First-principles data

Crystal, Space group, System, Functional, Remark, Result
B2 GaCo, "Pm-3m, #221", "substitutional sodium impurity at the cobalt site, 1 out of 16", r2SCAN meta-GGA, doubtful, spin polarisation near the Fermi level 15.10 %; net spin moment of the cell 5.544 μB; largest spin moment on one atom 0.944 μB
SrCuO2, Cmcm, "Ru substituting for Cu, 1 in 8", BEEF-vdW, doubtful, spin polarisation near the Fermi level -11.36 %; net spin moment of the cell 2.549 μB